Within PBEsol, Al₂Ti₂O₇ (space group C2/c) (+2.25% [001] uniaxial strain) is found to have a theoretical energy band gap of 3.83 eV.
Within HSEsol, RhNiCu3Al5 (space group P4mm) (+1% biaxial strain in the (100) plane) is found to have a theoretical energy band gap of 0.00 eV.